1. tetragonal Fe1 Zr3 in P4/mmm, No. 123, Zn_Fe defect, 1 of 8 replaced: HSE density of states within about 0.4 eV of the Fermi level 0.778 states/eV per atom, spin polarisation near the Fermi level -4.83 %, largest spin moment on one atom 2.055 μB
2. monoclinic Ni3 Si4 in C2/m, No. 12, (001) face, slab thickness = 13.5 Å: r2SCAN+rVV10 surface energy 1.91 J/m2
3. orthorhombic Ni1 Pt2 Ta1 in Pmmn, No. 59: HSE (remark: doubtful: it includes the strain energy of another functional's geometry) formation energy -0.77 eV/atom
4. monoclinic As4 Ga4 In1 N1 in Cm, No. 8, neutral In_Ga defect (site 1 of 4), 30 atoms per supercell: r²SCAN mean outward shift of the defect site's first shell of neighbours 0.138 Å, largest shift of a host atom 0.145 Å
5. tetragonal Ge1 Nb1 Sc1 in P4/nmm, No. 129, (001) face, slab thickness = 22.1 Å: SCAN+rVV10 (remark: doubtful: it includes the strain energy of another functional's geometry) surface energy 1.27 J/m2
6. alpha-PbO2-type TiO2, Cu_Ti defect, 6.25% Cu-doped: PBEsol+DMFT largest lasting moment of a d shell in the paramagnet 0.466 μB, largest instantaneous moment of a d shell 1.002 μB
7. cubic Bi1 Pd1 Te1 in P213, No. 198, neutral H_i defect, 24 atoms per supercell: r2SCAN+rVV10 density of states within about 0.4 eV of the Fermi level 0.401 states/eV per atom
8. trigonal As1 Ca1 Mg2 Sb1 in P3m1, No. 156, (11-20) face, slab thickness = 11.2 Å: DFT-LDA (remark: doubtful: it includes the strain energy of another functional's geometry) surface energy 0.83 J/m2
9. monoclinic Bi1 Sb3 Se4 Te2 in Cm, No. 8, ultrathin sheet, 1 ML: rev-vdW-DF2 computed band gap 0.85 eV
10. RhAlCl6, Co substituting for Rh in a sheet, 1 in 4: GGA-PBEsol substitution energy 0.17 eV
11. trigonal Al3 Fe1 La3 Si2 in P31m, No. 157, Ge_Si defect, 1 of 6 replaced: r2SCAN+rVV10 density of states within about 0.4 eV of the Fermi level 0.512 states/eV per atom
12. Bi2Sb2Se3Te3 in C2/m, neutral Bi-on-Se antisite (6-fold site), 30-atom cell, from the pure elements: r2SCAN+D3(BJ) formation energy 1.71 eV
13. orthorhombic Co1 Ge2 Ni1 in Pmn21, No. 31, (010) face, slab thickness = 15.9 Å: GGA-PBEsol computed band gap 0.00 eV
14. Zr8C5N3 in R-3m: HSE density of states within about 0.4 eV of the Fermi level 0.186 states/eV per atom
15. Y2ScCu3 in P4/mmm, neutral Y vacancy, 24-atom cell: HSE density of states within about 0.4 eV of the Fermi level 0.632 states/eV per atom
16. BaPtZn3 in Cmc21, (010) surface, 18.0 Å film: HSE density of states within about 0.2 eV of the Fermi level 0.406 states/eV per atom